Relaxed structures from a DFT study of an ordered monolayer of the phosphonic acid C18H39O3P (R-PO(OH)2 → RPO3* + H2, R = octadecyl) on bare Ta(110)

They can include metastable forms, forms that only their symmetry keeps from distorting, and reference structures, such as a clean host or a free molecule. Many lattices were held, and may come from another functional. Learned potentials proposed many of the starting structures, and made any amorphous part.

A slab (36 C, 74 H, 6 O, 2 P and 20 Ta atoms), relaxed in rev-vdW-DF2 with the first 10 atoms held:
138
Lattice="-6.6556 2.6893 0 -0.9508 -5.3786 0 0 0 54" pbc="T T F"
Ta -2.852 -4.034 1
Ta -6.656 -1.345 1
Ta -3.803 -1.345 1
Ta -0.951 -1.345 1
Ta -4.754 1.345 1
Ta -4.754 -2.689 3.329
Ta -1.902 -2.689 3.329
Ta -5.705 0 3.329
Ta -2.852 0 3.329
Ta 0 0 3.329
Ta -2.867 -4.021 5.65
Ta -0.99 -1.353 5.618
Ta -6.612 -1.299 5.607
Ta -3.801 -1.356 5.696
Ta -4.774 1.337 5.695
Ta -1.029 -5.235 7.686
Ta -1.875 -2.638 8.042
Ta -2.811 -0.031 7.97
Ta -4.836 -2.783 8.078
Ta -5.636 -0.075 8.11
O -3.242 -2.931 9.703
O -0.531 -2.268 9.741
O -1.178 -5.075 9.838
O -4.924 1.363 9.809
O -5.154 -1.392 9.866
O -2.81 -0.447 10.154
P -6.379 1.641 10.325
P -3.723 -1.631 10.451
H -3.441 -4.167 12.074
C -6.533 1.651 12.118
C -3.819 -2.033 12.211
H -0.966 -0.954 12.29
H -4.893 -2.125 12.44
H -6.31 -0.473 12.37
H -2.013 -3.227 12.499
H -7.043 -2.775 12.464
C -3.101 -3.307 12.68
H -4.844 0.461 12.703
H -3.452 -1.156 12.771
C -5.939 0.453 12.847
C -3.4 -3.503 14.17
H -4.499 -3.563 14.304
H -2.132 -0.265 14.344
C -6.269 0.441 14.34
H -0.712 -2.256 14.47
H -5.995 -1.688 14.603
H -1.663 -4.671 14.744
H -3.092 -2.592 14.721
H -5.918 1.383 14.806
C -1.813 0.667 14.85
H -4.563 -0.728 14.979
C -5.664 -0.747 15.085
C -2.189 0.599 16.333
H -3.292 0.589 16.426
H -1.949 -1.535 16.599
C -6.029 -0.791 16.567
H -7.131 -0.8 16.674
H -2.811 -3.846 16.831
H -5.777 -2.926 16.807
H -0.51 -0.594 17.003
C -1.614 -0.597 17.085
H -5.689 0.142 17.059
H -4.339 -1.983 17.209
C -5.442 -1.993 17.304
H -3.119 -0.607 18.641
C -2.015 -0.622 18.56
H -1.816 -2.757 18.837
C -5.83 -2.038 18.78
H -6.934 -2.029 18.869
H -1.669 0.311 19.049
H -4.67 1.203 19.038
C -1.469 -1.824 19.326
H -0.365 -1.84 19.251
H -5.485 -1.11 19.278
H -4.171 -3.257 19.451
C -5.275 -3.245 19.531
C -1.88 -1.842 20.797
H -2.984 -1.815 20.871
C -5.683 -3.27 21.003
H -1.707 -3.979 21.078
H -5.836 2.134 21.078
H -1.526 -0.913 21.287
H -4.559 -0.029 21.284
H -5.33 -2.342 21.496
H -6.903 -0.389 21.499
C -1.352 -3.05 21.567
H -3.099 0.871 21.704
C -4.204 0.9 21.773
C -1.774 -3.056 23.035
H -2.878 -3.014 23.1
C -4.626 0.895 23.241
H -0.681 0.185 23.332
H -5.731 0.937 23.304
H -1.412 -2.13 23.523
H -4.483 -1.243 23.54
H -5.216 -3.557 23.729
C -1.269 -4.266 23.817
H -6.82 -1.621 23.761
H -3.018 -0.358 23.971
C -4.122 -0.314 24.026
C -1.708 -4.253 25.28
H -2.812 -4.198 25.332
C -4.563 -0.303 25.488
H -5.668 -0.248 25.538
H -0.641 -1.011 25.603
H -1.341 -3.326 25.763
H -4.447 -2.439 25.81
H -6.776 -2.826 26.038
H -4.197 0.625 25.973
C -0.274 -0.081 26.082
H -2.977 -1.565 26.248
C -4.081 -1.51 26.29
C -0.728 -0.047 27.54
H -1.833 0.012 27.579
C -4.538 -1.476 27.748
H -5.643 -1.417 27.784
H -0.616 -2.18 27.888
H -1.314 -4.493 28.013
H -4.427 -3.608 28.103
H -4.175 -0.543 28.222
H -5.807 1.389 28.334
C -0.257 -1.244 28.362
H -2.962 -2.728 28.542
C -4.067 -2.672 28.573
H -1.835 -1.153 29.833
C -0.731 -1.198 29.815
H -5.642 -2.589 30.047
C -4.538 -2.621 30.026
H -7.241 -0.649 30.201
H -0.386 -0.257 30.28
H -3.402 0.622 30.424
H -4.202 -1.672 30.484
C -6.903 0.303 30.643
H -5.803 0.272 30.687
C -4.038 -3.796 30.864
H -2.938 -3.805 30.919
H -0.625 -2.343 31.677
H -4.427 -3.755 31.894

A slab (36 C, 74 H, 6 O, 2 P and 20 Ta atoms), relaxed in rev-vdW-DF2 with the first 10 atoms held:
138
Lattice="-6.6556 2.6893 0 -0.9508 -5.3786 0 0 0 54" pbc="T T F"
Ta -2.852 -4.034 1
Ta -6.656 -1.345 1
Ta -3.803 -1.345 1
Ta -0.951 -1.345 1
Ta -4.754 1.345 1
Ta -4.754 -2.689 3.329
Ta -1.902 -2.689 3.329
Ta -5.705 0 3.329
Ta -2.852 0 3.329
Ta 0 0 3.329
Ta -3.801 -1.32 5.633
Ta -0.939 -1.323 5.613
Ta -2.873 -4.034 5.657
Ta -6.663 -1.367 5.672
Ta -4.756 1.335 5.672
Ta -1.931 -2.587 7.828
Ta -4.709 -2.69 7.869
Ta -5.769 -0.045 8.015
Ta -2.81 0.024 8.095
Ta -6.659 2.579 8.056
O -7.173 -1.119 9.392
O -4.295 -0.116 9.67
O -4.885 -2.947 10.029
O -2.342 -2.282 10.032
O -1.692 0.485 9.982
O -6.223 1.386 9.977
P -1.796 -3.658 10.369
P -4.746 1.2 10.419
C -1.312 -3.754 12.108
H -6.902 -1.351 12.106
H -3.442 0.35 12.12
C -4.458 0.789 12.152
H -1.012 -1.626 12.371
H -5.141 -0.034 12.426
H -1.867 -4.594 12.562
H -4.965 -2.553 12.696
C -1.517 -2.454 12.9
H -2.592 -2.192 12.91
C -5.476 -3.429 13.139
H -5.577 2.241 13.297
C -0.99 -2.594 14.332
H -6.569 -0.162 14.297
H -3.777 -4.009 14.354
C -4.843 -3.743 14.493
H -0.704 -0.481 14.724
H -1.484 -3.458 14.821
H -4.375 0.742 14.937
H -4.501 -1.671 14.982
C -1.176 -1.356 15.212
H -2.254 -1.114 15.293
C -4.966 -2.562 15.45
H -6.036 -2.308 15.577
H -6.16 0.914 16.521
C -0.582 -1.535 16.612
H -3.267 -3.031 16.707
C -4.341 -2.792 16.821
H -1.246 -4.811 17.047
H -1.045 -2.419 17.094
H -4.802 -3.683 17.293
H -4.048 -0.699 17.265
C -0.751 -0.321 17.527
H -1.828 -0.087 17.634
C -4.506 -1.588 17.744
H -5.583 -1.351 17.848
H -5.71 1.94 18.804
C -0.132 -0.519 18.913
H -2.818 -2.02 19.027
C -3.895 -1.788 19.128
H -0.802 -3.8 19.367
H -0.582 -1.413 19.39
H -4.352 -2.678 19.604
H -3.617 0.311 19.563
C -1.254 -4.694 19.841
H -2.331 -4.464 19.95
C -4.073 -0.579 20.042
H -5.151 -0.347 20.142
H -6.215 -2.439 21.119
C -7.292 -2.206 21.226
H -2.386 -1.01 21.326
C -3.464 -0.777 21.427
H -0.139 -0.409 21.703
H -7.006 -0.109 21.676
H -4.132 -4.058 21.868
H -3.921 -1.667 21.903
C -0.807 -3.69 22.151
H -1.884 -3.456 22.257
C -3.639 0.431 22.345
H -4.716 0.664 22.447
H -5.771 -1.436 23.432
C -6.848 -1.203 23.537
H -1.951 -0.008 23.626
C -3.028 0.229 23.73
H -7.304 -2.094 24.013
H -6.561 0.894 23.991
H -3.688 -3.053 24.17
H -3.486 -0.659 24.207
C -7.017 0.002 24.465
C -4.146 -3.941 24.649
H -1.438 -2.454 24.573
H -4.271 1.673 24.756
H -5.324 -0.45 25.735
C -6.398 -0.208 25.847
H -2.454 -4.393 25.92
C -3.528 -4.148 26.03
H -6.858 -1.098 26.322
H -6.092 1.884 26.31
H -3.21 -2.057 26.483
H -3.04 0.345 26.508
C -6.552 0.993 26.781
H -0.97 -1.455 26.899
C -3.68 -2.942 26.955
H -4.754 -2.692 27.063
H -4.851 0.519 28.033
H -1.997 -3.429 28.223
C -5.924 0.766 28.157
C -3.067 -3.169 28.336
H -6.547 -2.53 28.645
H -6.384 -0.127 28.624
H -3.544 -4.053 28.802
H -2.71 -1.09 28.815
C -6.06 1.955 29.107
H -0.475 -0.485 29.238
C -3.201 -1.971 29.275
H -4.268 -1.699 29.381
H -4.359 1.433 30.328
H -1.54 -2.523 30.539
C -5.421 1.706 30.474
C -2.597 -2.222 30.658
H -5.897 0.824 30.942
H -6.002 -1.583 30.974
H -3.107 -3.085 31.125
H -2.186 -0.136 31.136
C -6.471 -2.477 31.419
H -7.52 -2.226 31.638
C -2.688 -1.01 31.584
H -3.737 -0.729 31.771
H -5.966 -2.675 32.377
H -2.214 -1.206 32.558

A slab (36 C, 74 H, 6 O, 2 P and 20 Ta atoms), relaxed in rev-vdW-DF2 with the first 10 atoms held:
138
Lattice="-6.6556 2.6893 0 -0.9508 -5.3786 0 0 0 54" pbc="T T F"
Ta -2.852 -4.034 1
Ta -6.656 -1.345 1
Ta -3.803 -1.345 1
Ta -0.951 -1.345 1
Ta -4.754 1.345 1
Ta -4.754 -2.689 3.329
Ta -1.902 -2.689 3.329
Ta -5.705 0 3.329
Ta -2.852 0 3.329
Ta 0 0 3.329
Ta -3.828 -1.349 5.64
Ta -0.932 -1.323 5.573
Ta -2.869 -4.022 5.691
Ta -6.667 -1.361 5.673
Ta -4.732 1.346 5.661
Ta -1.795 -2.552 7.848
Ta -4.777 -2.678 8.008
Ta -0.053 -0.07 7.978
Ta -5.665 -0.039 8.01
Ta -2.912 -0.02 8.003
O -1.401 -3.931 9.491
O -6.124 -3.068 9.623
O -3.269 -2.367 9.589
O -5.56 -0.11 10.079
O -2.776 0.57 10.054
P -2.726 -3.678 10.305
P -5.817 1.297 10.707
O -0.597 -1.024 10.934
C -2.316 -3.384 12.021
H -1.213 -3.364 12.019
H -2.551 -1.242 12.031
H -3.879 1.308 12.18
C -4.969 1.341 12.312
H -2.623 -4.288 12.575
H -3.941 -2.101 12.719
C -2.842 -2.095 12.661
H -6.058 -1.921 12.756
H -5.244 0.371 12.773
C -6.383 -2.881 13.203
H -6.534 2.519 13.198
H -1.13 -1.968 13.966
C -2.234 -1.975 14.058
H -2.355 0.171 14.342
H -2.477 -2.886 14.642
C -5.893 -2.972 14.651
H -4.79 -3.041 14.682
C -2.68 -0.755 14.856
H -3.785 -0.709 14.889
H -6.003 -0.845 15.038
H -5.314 1.464 15.1
H -0.806 -4.419 15.482
C -6.356 -1.788 15.503
H -1.022 -0.848 16.243
C -2.126 -0.773 16.279
H -3.102 -4.018 16.647
H -2.469 -1.698 16.785
H -4.772 -1.934 16.971
C -5.876 -1.848 16.953
C -2.529 0.433 17.121
H -3.632 0.526 17.13
H -5.923 0.285 17.325
H -6.255 -2.776 17.425
H -0.749 -3.246 17.788
C -6.301 -0.644 17.797
H -0.912 0.247 18.548
C -2.015 0.349 18.556
H -2.974 -2.903 18.955
H -2.396 -0.579 19.026
H -4.702 -0.815 19.247
C -5.805 -0.717 19.242
C -3.361 -3.833 19.417
H -4.464 -3.73 19.421
H -5.822 1.413 19.634
H -6.189 -1.644 19.712
H -0.655 -2.103 20.099
C -6.208 0.484 20.099
H -1.753 -4.039 20.85
C -2.855 -3.934 20.854
H -2.862 -1.811 21.267
H -2.291 0.513 21.313
H -4.602 0.291 21.539
C -5.704 0.393 21.541
C -3.253 -2.743 21.722
H -4.355 -2.639 21.723
H -6.665 -2.861 21.955
H -6.089 -0.539 22.003
H -0.549 -0.999 22.415
C -6.102 1.586 22.412
H -1.649 -2.964 23.158
C -2.751 -2.854 23.16
H -3.143 -3.787 23.613
H -2.746 -0.733 23.587
H -4.495 1.377 23.85
C -5.598 1.48 23.852
C -3.144 -1.666 24.035
H -4.246 -1.554 24.031
H -6.556 -1.776 24.281
H -5.985 0.546 24.307
C -6.946 -2.711 24.73
H -0.442 0.084 24.732
H -1.548 -1.901 25.476
C -2.649 -1.789 25.474
H -3.045 -2.724 25.918
H -2.648 0.33 25.913
H -5.342 -2.932 26.17
C -6.445 -2.826 26.171
C -3.043 -0.606 26.356
H -4.145 -0.497 26.357
H -6.448 -0.707 26.612
H -5.884 1.616 26.619
H -1.287 -4.225 27.056
C -6.841 -1.644 27.055
H -1.44 -0.847 27.788
C -2.542 -0.735 27.793
H -3.492 -3.997 28.24
H -2.935 -1.672 28.234
H -5.239 -1.878 28.493
C -6.341 -1.772 28.494
C -2.929 0.443 28.684
H -4.031 0.55 28.698
H -6.732 -2.713 28.931
H -6.338 0.342 28.962
H -1.184 -3.175 29.381
C -6.739 -0.599 29.389
H -1.311 0.197 30.092
C -2.41 0.31 30.115
H -3.355 -2.942 30.593
H -2.797 -0.628 30.556
H -5.151 -0.848 30.834
C -6.252 -0.748 30.831
C -3.744 -3.889 31.005
H -4.839 -3.787 31.081
H -6.642 -1.695 31.25
H -6.296 1.375 31.334
C -6.668 0.415 31.731
H -1.11 -2.198 31.799
H -3.344 -4 32.026
H -6.274 0.3 32.752

A slab (18 C, 37 H, 3 O, 1 P and 12 Ta atoms), relaxed in rev-vdW-DF2 with the first 6 atoms held:
71
Lattice="4.754 2.6893 0 -3.8032 2.6893 0 0 0 54" pbc="T T F"
Ta -1.902 1.345 1
Ta 0.951 1.345 1
Ta 0 4.034 1
Ta 0 0 3.329
Ta -0.951 2.689 3.329
Ta 1.902 2.689 3.329
Ta 0.961 1.36 5.619
Ta 0.004 4.03 5.65
Ta 2.844 4.02 5.626
Ta 0.015 0.044 8.001
Ta -0.981 2.665 8.039
Ta 1.908 2.673 8.067
O 0.705 5.133 10.026
O 1.736 2.826 10.113
O -0.784 2.996 10.074
P 0.524 3.684 10.567
H -2.998 2.866 12.377
C 0.487 3.803 12.358
H -0.47 4.296 12.607
H 2.616 4.055 12.726
H 0.442 2.778 12.77
C 1.672 4.598 12.925
H 1.792 1.268 14.431
C 1.513 4.869 14.422
H 4.351 2.698 14.59
H -1.148 2.489 14.905
C -2.113 3.022 15.018
H 1.436 3.91 14.972
H 2.713 2.459 16.464
C -2.335 3.379 16.488
H 0.502 1.224 16.589
H -0.257 3.693 17.018
C 2.584 1.549 17.084
H -2.444 2.45 17.082
H -1.16 1.028 18.496
C 2.328 1.961 18.534
H 1.369 2.514 18.592
C 3.446 2.819 19.129
H 0.6 4.951 19.084
H -1.615 3.745 19.157
H -0.297 2.316 20.525
C 3.179 3.256 20.57
H 2.224 3.818 20.61
H 0.496 0.859 21.133
C -0.457 1.424 21.164
H 3.026 2.36 21.204
C -0.734 1.874 22.6
H -1.687 2.441 22.629
H 0.549 3.619 22.558
H -0.898 0.983 23.238
H 1.334 2.162 23.173
C 0.383 2.729 23.198
C 0.1 3.182 24.631
H 1.378 4.932 24.598
H -0.853 3.748 24.656
H 2.167 3.474 25.208
C 1.214 4.039 25.233
H -0.065 2.293 25.271
H 1.251 0.855 26.66
H 3.776 2.361 26.69
C 0.924 4.483 26.668
H -1.765 2.08 27.254
C -2.719 2.644 27.284
H 0.753 3.589 27.299
H 2.078 2.151 28.732
C -3.008 3.073 28.724
H -0.159 0.942 28.751
C 1.909 1.238 29.328
H 1.587 4.862 29.346
H -0.94 3.375 29.356
H 1.672 1.548 30.357

A slab (18 C, 37 H, 3 O, 1 P and 12 Ta atoms), relaxed in rev-vdW-DF2 with the first 6 atoms held:
71
Lattice="4.754 2.6893 0 -3.8032 2.6893 0 0 0 54" pbc="T T F"
Ta -1.902 1.345 1
Ta 0.951 1.345 1
Ta 0 4.034 1
Ta 0 0 3.329
Ta -0.951 2.689 3.329
Ta 1.902 2.689 3.329
Ta -1.88 1.37 5.614
Ta 0.939 1.331 5.67
Ta -0.002 4.015 5.672
Ta 1.951 2.717 7.766
Ta -1.049 2.678 8.04
Ta 4.698 2.682 8.02
O 0.697 3.49 9.454
O -0.467 1.302 9.899
O 2.089 1.45 9.91
P 0.777 2.146 10.298
H 1.891 4.386 11.873
C 0.685 2.59 12.034
H -0.293 3.095 12.138
H 2.789 2.971 12.425
C 1.821 3.496 12.527
H 0.632 1.653 12.62
H -1.898 2.989 13.951
C 1.588 3.919 13.98
H 0.629 4.471 14.047
H -1.092 1.528 14.532
C -2.049 2.086 14.576
H 1.454 3.014 14.607
H 2.75 1.572 16.002
C -2.328 2.511 16.018
H 0.519 0.381 16.056
H -0.265 2.802 16.611
C -1.219 3.365 16.633
H 2.268 4.297 16.641
H 3.559 2.869 18.03
H 1.329 1.676 18.086
C -1.517 3.807 18.066
C 3.389 1.984 18.675
H -1.678 2.914 18.701
H 0.541 4.111 18.669
H -0.39 1.507 20.056
C 3.085 2.449 20.099
H 2.131 3.015 20.106
C -0.564 0.626 20.704
H -3.414 2.748 20.7
H -0.891 4.256 20.746
C -0.866 1.097 22.126
H -1.819 1.663 22.132
H 0.415 2.843 22.072
H 1.193 1.398 22.723
C 0.241 1.965 22.725
H 3.716 2.906 22.777
C -0.062 2.443 24.145
H -1.015 3.009 24.147
H 1.217 4.192 24.097
H 1.997 2.745 24.742
C 1.044 3.311 24.746
H -0.235 1.565 24.798
H -2.743 2.844 26.147
C 0.739 3.779 26.168
H -0.214 4.345 26.172
H -1.956 1.389 26.764
H 0.562 2.896 26.812
C 1.843 4.64 26.781
H -0.36 0.266 28.229
H 1.876 1.474 28.216
C -3.209 2.395 28.214
H -1.142 2.701 28.846
C -2.096 3.253 28.816
H 1.38 4.191 28.844
H 1.469 0.877 29.844

A slab (18 C, 37 H, 3 O, 1 P and 12 Ta atoms), relaxed in rev-vdW-DF2 with the first 6 atoms held:
71
Lattice="4.754 2.6893 0 -3.8032 2.6893 0 0 0 54" pbc="T T F"
Ta -1.902 1.345 1
Ta 0.951 1.345 1
Ta 0 4.034 1
Ta 0 0 3.329
Ta -0.951 2.689 3.329
Ta 1.902 2.689 3.329
Ta -0.014 4.008 5.606
Ta -1.891 1.354 5.682
Ta 0.958 1.362 5.673
Ta 0.919 5.318 7.78
Ta 1.9 2.745 8.024
Ta -0.951 2.816 8.004
O 3.57 3.398 9.649
O -2.523 2.969 9.673
O 0.433 2.667 9.902
P 0.166 1.182 10.278
C 0.196 0.955 12.061
H -1.438 3.74 12.065
H 1.013 5.249 12.232
H -0.674 1.471 12.504
H 1.579 2.55 12.56
C 1.522 1.45 12.662
C 1.687 1.042 14.126
H 0.046 3.804 14.123
H -2.19 2.628 14.207
H 0.844 1.443 14.724
H 3.081 2.608 14.675
C -0.792 4.192 14.736
H -0.677 2.643 16.243
C -0.605 3.748 16.187
H 1.559 3.817 16.178
H 2.361 1.444 16.801
H 4.598 2.613 16.754
C 0.723 4.197 16.798
C 0.914 3.732 18.242
H 3.078 3.789 18.219
H 0.832 2.627 18.285
H -2.428 2.58 18.82
H 0.083 4.116 18.866
C 2.248 4.164 18.851
H -0.143 1.032 20.255
H 2.359 2.576 20.318
C 2.446 3.68 20.287
C -0.968 1.411 20.891
H -0.882 2.516 20.863
H 1.621 4.061 20.92
C -0.767 0.922 22.325
H 1.398 0.96 22.288
H 3.898 2.507 22.353
C 0.575 1.338 22.926
H 0.662 2.443 22.9
H -1.59 1.303 22.962
H -0.86 3.584 24.334
C 0.778 0.849 24.36
H -3.108 2.433 24.387
H 2.197 2.379 24.931
H -0.048 1.224 24.995
C 2.115 1.274 24.964
H -1.556 2.381 26.436
C -1.493 3.487 26.403
H 0.671 3.574 26.403
H 1.47 1.162 27.025
H 3.692 2.358 26.983
C -0.172 3.941 27.021
H -0.025 2.37 28.5
C 0.019 3.475 28.465
H 2.197 3.608 28.49
H -0.831 3.83 29.077
C 1.332 3.962 29.076
H 1.375 5.064 29.093
H 1.459 3.606 30.11

A slab (36 C, 74 H, 6 O, 2 P and 28 Ta atoms), relaxed in rev-vdW-DF2 with the first 14 atoms held:
146
Lattice="-9.5081 2.6893 0 -0.9508 -5.3786 0 0 0 54" pbc="T T F"
Ta -2.852 -4.034 1
Ta -9.508 -1.345 1
Ta -6.656 -1.345 1
Ta -3.803 -1.345 1
Ta -0.951 -1.345 1
Ta -7.606 1.345 1
Ta -4.754 1.345 1
Ta -7.606 -2.689 3.329
Ta -4.754 -2.689 3.329
Ta -1.902 -2.689 3.329
Ta -8.557 0 3.329
Ta -5.705 0 3.329
Ta -2.852 0 3.329
Ta 0 0 3.329
Ta -2.842 -4.04 5.633
Ta -0.958 -1.342 5.637
Ta -4.748 1.319 5.601
Ta -7.611 1.371 5.602
Ta -3.803 -1.366 5.699
Ta -9.507 -1.326 5.699
Ta -6.656 -1.344 5.694
Ta -4.884 -2.81 7.932
Ta -1.902 -2.697 7.932
Ta -8.425 0.117 7.931
Ta -5.625 0.059 7.949
Ta -7.684 -2.743 7.953
Ta -2.796 0.032 7.969
Ta -0.05 -0.034 7.981
O -3.35 -2.833 9.615
O -0.452 -2.553 9.596
O -8.04 -1.41 9.691
O -5.263 -1.271 9.669
O -10.39 -2.333 10.139
O -2.915 -0.357 10.117
P -3.862 -1.53 10.34
P -9.445 -1.155 10.349
H -7.995 0.983 11.516
H -5.023 -2.538 12.097
C -4.094 -1.939 12.073
C -9.285 -0.681 12.073
H -0.725 -2.846 12.301
H -7.159 -0.354 12.316
C -8.088 0.245 12.336
H -3.27 -2.62 12.352
H -4.765 0.072 12.564
H -2.272 0.235 12.566
H -9.253 -1.586 12.701
C -4.164 -0.735 13.022
H -7.628 -2.951 13.235
C -2.8 -0.183 13.445
H -9.108 1.659 13.604
C -8.235 0.979 13.671
H -2.172 -1.016 13.82
H -4.711 -1.048 13.93
C -6.995 1.777 14.076
H -4.546 -3.689 14.183
H -2.016 -3.485 14.231
H -6.152 1.081 14.248
C -3.902 -4.512 14.548
H -8.476 0.255 14.473
H -6.636 -1.294 14.898
C -2.589 -3.929 15.069
H -9.014 -2.064 15.168
C -8.163 -2.755 15.331
H -3.501 0.415 15.398
H -1.956 -4.744 15.47
H -3.448 -2.063 15.744
C -6.93 -1.952 15.74
H -6.078 -2.641 15.899
H -0.94 -1.817 15.888
C -2.813 -2.872 16.153
H -7.516 1.963 16.167
H -5.587 0.344 16.543
C -1.527 -2.266 16.714
H -7.98 -0.406 16.834
H -3.395 -3.321 16.982
C -7.132 -1.102 16.994
H -0.893 -3.071 17.135
H -2.421 -0.406 17.365
C -5.89 -0.304 17.39
H -9.423 2.544 17.538
H -5.044 -1 17.557
H -7.432 -1.756 17.835
C -1.784 -1.208 17.788
H -5.485 -3.384 18.184
C -0.508 -0.591 18.361
H -6.933 1.256 18.469
H -2.374 -1.658 18.611
C -6.089 0.558 18.637
H -9.383 1.298 18.791
H -2.356 -4.105 18.997
C -4.846 1.355 19.033
H -9.364 -1.149 19.177
H -4.004 0.658 19.213
C -1.722 -4.905 19.426
H -6.395 -0.087 19.483
H -4.447 -1.715 19.837
C -9.954 -1.6 19.999
H -6.849 -2.455 20.092
C -6.007 -3.153 20.273
H -1.364 0.028 20.25
H -9.319 -2.402 20.423
C -4.769 -2.355 20.683
H -1.343 -2.43 20.65
H -8.348 0.525 20.818
H -3.929 -3.053 20.872
H -6.324 -3.794 21.118
C -0.706 -3.232 21.072
H -3.418 -0.061 21.51
C -8.936 0.073 21.642
H -5.829 -0.784 21.728
H -1.293 -3.683 21.896
C -4.995 -1.487 21.92
H -8.299 -0.731 22.062
H -0.319 -0.757 22.299
C -3.758 -0.699 22.351
H -8.275 -3.189 22.467
H -2.927 -1.403 22.552
C -9.193 1.128 22.718
H -5.328 -2.128 22.758
H -3.348 -3.796 23.181
C -7.911 1.735 23.289
H -4.816 0.887 23.377
H -9.781 0.675 23.54
C -3.992 0.176 23.584
H -7.278 0.927 23.704
C -3.702 -4.424 24.023
H -9.734 -1.777 23.959
H -7.232 -1.554 24.117
H -1.929 0.246 24.24
C -9.108 -2.592 24.371
H -4.342 -0.457 24.422
H -2.311 -2.138 24.868
C -7.817 -2.004 24.942
H -4.755 -2.824 25.024
C -3.94 -3.538 25.247
H -8.749 2.337 25.193
H -7.194 -2.826 25.342
C -2.691 -2.774 25.684
H -8.669 -0.127 25.657
H -1.882 -3.467 25.968
C -8.053 -0.961 26.032
H -4.305 -4.165 26.082
H -7.105 -0.537 26.401
H -2.894 -2.122 26.549
H -8.581 -1.401 26.894

A slab (36 C, 74 H, 6 O, 2 P and 28 Ta atoms), relaxed in rev-vdW-DF2 with the first 14 atoms held:
146
Lattice="-9.5081 2.6893 0 -0.9508 -5.3786 0 0 0 54" pbc="T T F"
Ta -2.852 -4.034 1
Ta -9.508 -1.345 1
Ta -6.656 -1.345 1
Ta -3.803 -1.345 1
Ta -0.951 -1.345 1
Ta -7.606 1.345 1
Ta -4.754 1.345 1
Ta -7.606 -2.689 3.329
Ta -4.754 -2.689 3.329
Ta -1.902 -2.689 3.329
Ta -8.557 0 3.329
Ta -5.705 0 3.329
Ta -2.852 0 3.329
Ta 0 0 3.329
Ta -3.798 -1.36 5.61
Ta -6.652 -1.309 5.578
Ta -0.939 -1.346 5.604
Ta -5.696 -4.03 5.684
Ta -2.865 -4.037 5.697
Ta -9.52 -1.355 5.674
Ta -7.598 1.354 5.703
Ta -1.848 -2.645 7.876
Ta -7.467 -2.535 7.88
Ta -5.73 -0.045 7.899
Ta -0.07 -0.043 7.949
Ta -2.954 -0.149 8.042
Ta -8.605 -0.004 8.025
Ta -4.658 -2.595 8.091
O -8.972 -2.574 9.536
O -1.857 -3.884 9.643
O -6.055 1.307 9.608
O -4.166 -2.839 10.123
O -2.887 0.016 10.168
O -8.368 0.356 10.183
P -7.438 1.558 10.324
P -3.202 -3.994 10.481
H -6.841 -1.655 11.282
H -1.901 -1.88 11.882
C -8.112 -3.272 12.005
H -5.961 -2.997 12.002
C -6.867 -2.378 12.119
C -2.772 -3.844 12.223
H -0.716 -3.155 12.155
H -9.024 -2.711 12.281
C -1.698 -2.778 12.496
H -2.456 -4.836 12.589
H -3.714 -3.596 12.745
H -7.1 1.23 12.669
H -5.343 -0.187 12.824
C -6.852 -1.626 13.445
H -7.723 -0.941 13.469
H -0.237 -0.803 13.54
C -5.573 -0.828 13.699
H -4.717 -1.525 13.783
C -1.649 -2.382 13.976
H -2.564 -1.809 14.218
H -7.007 -2.332 14.283
C -0.42 -1.547 14.338
H -9.032 0.492 14.349
H -5.099 -3.917 14.47
H -1.682 -3.286 14.615
H -6.533 0.717 14.865
C -5.681 0.016 14.969
H -9.435 -2.077 15.205
C -4.427 0.811 15.322
H -3.578 0.116 15.466
H -1.394 -0.113 15.622
C -0.537 -0.814 15.674
H -5.945 -0.642 15.819
C -9.737 -2.723 16.054
H -3.971 -2.307 16.128
H -7.948 1.949 16.209
H -6.394 -3.003 16.414
H -0.785 -1.534 16.478
C -5.558 -3.711 16.576
H -8.323 -0.462 16.843
C -4.308 -2.93 16.979
H -1.233 -3.834 17.135
H -3.482 -3.64 17.18
C -9.912 -1.86 17.304
H -4.921 1.02 17.419
C -8.655 -1.084 17.698
H -2.901 -0.67 17.782
H -7.83 -1.796 17.894
H -5.338 -1.321 17.993
H -10.231 -2.498 18.15
C -4.523 -2.042 18.204
H -7.246 1.187 18.495
C -3.272 -1.276 18.632
H -9.675 0.525 18.723
H -2.465 -1.999 18.864
C -8.858 -0.195 18.925
H -4.881 -2.662 19.049
C -7.605 0.574 19.346
H -2.802 -4.402 19.437
H -6.792 -0.144 19.568
H -4.298 0.362 19.603
H -9.207 -0.817 19.773
C -3.5 -0.368 19.84
H -7.15 -2.537 20.155
C -2.245 0.383 20.286
H -8.636 2.199 20.337
H -1.453 -0.349 20.538
C -7.829 1.474 20.561
H -3.884 -0.972 20.686
C -7.529 -3.144 21.001
H -1.768 -2.742 21.102
H -4.219 -3.337 21.225
H -5.775 1.511 21.239
H -8.2 0.861 21.406
C -3.434 -4.074 21.482
H -6.12 -0.885 21.825
C -2.179 -3.334 21.945
H -8.562 -1.507 21.969
H -1.396 -4.072 22.207
C -7.766 -2.238 22.21
H -2.889 0.711 22.324
C -6.515 -1.487 22.667
H -0.752 -1.085 22.779
H -5.721 -2.217 22.916
H -3.211 -1.675 22.87
H -8.156 -2.845 23.049
C -2.428 -2.411 23.137
H -5.106 0.771 23.494
C -1.182 -1.668 23.618
H -7.548 0.16 23.617
C -6.759 -0.574 23.87
H -9.914 0.287 23.909
H -2.844 -3.003 23.976
C -5.508 0.17 24.335
H -10.204 -2.104 24.48
H -2.226 0.007 24.494
H -4.719 -0.563 24.59
H -7.161 -1.174 24.71
C -1.459 -0.73 24.795
H -5.031 -2.942 25.176
C -0.211 0 25.291
H -6.542 1.815 25.278
C -5.754 1.084 25.536
H -1.905 -1.312 25.623
H -8.965 1.975 25.66
C -5.448 -3.555 25.993
H -1.396 -4.684 26.114
H -4.664 -4.263 26.31
H -6.158 0.482 26.371
H -5.656 -2.884 26.841
